Calculated properties

| formula | case | method | remark | defect formation energy, E$_{F}$ set by the metal electrode, μ from the total energy of the H$_{2}$ molecule [eV] |
|---|---|---|---|---|
| interstitial H in a heterostructure of monoclinic HfO$_{2}$(001) between TiN(111) electrodes | monoclinic HfO$_{2}$ side of interface 1, 8.2 Å from the outer electrode plane, sheet density 6.3×10¹³ cm⁻² | DFT-r2SCAN | one site in one model; only one void was searched; not checked against measurements | 0.54 |